DFT results

Calculations on EtCp adsorbed on Si-terminated IrSi(011) (axes b < a < c) with rev-vdW-DF2 (remark: this method missed its lab check) yield a formation energy relative to CH4(g) and H2(g) of 5.79 eV. With harmonic transition-state theory on optB88-vdW//rev-vdW-DF2, we obtain for W–ligand bond scission on W(110) (W(N(CH3)2)2* → W(N(CH3)2)* + N(CH3)2*) (remark: the same calculation in rev-vdW-DF2 missed its lab check on barriers) a log₁₀ of the forward rate constant k_f (s⁻¹) at 200 °C of -0.2, a log₁₀ of the forward rate constant k_f (s⁻¹) at 300 °C of 2.2, a log₁₀ of the forward rate constant k_f (s⁻¹) at 400 °C of 3.8 and a log10 of the backward rate constant in site⁻¹ s⁻¹ at 300 °C and unit coverages of 9.1. Calculations on SiMe3F adsorbed on bare anatase TiO2(101) (coverage 0.86 per nm², reacted: split into SiC3H9 (on O) and F (on Ti), 1 Si-F bond opened) with ωB97M-V//r2SCAN+rVV10 (remark: not checked against measurements; other products may be lower) yield a ΔE_ads, reactive, from the gas phase (exothermic < 0) of -1.24 eV. Calculations on Sc at the (11-21)[1-100] symmetric tilt grain boundary in hcp Ru (substituting for Ru 0.7 Å from the boundary plane, one solute atom per 0.84 nm²) with DFT-r2SCAN (remark: this method missed its lab check) yield a ΔE_seg (bulk Ru substitutional reference, negative = exothermic segregation) of -0.54 eV.